DFT results

Formula & Space group & Theory & Mean distance from Pd to its 8 nearest neighbours [Å] \\
\hline
orthorhombic Sn8AuPd & C222 & PBE & 2.834 \\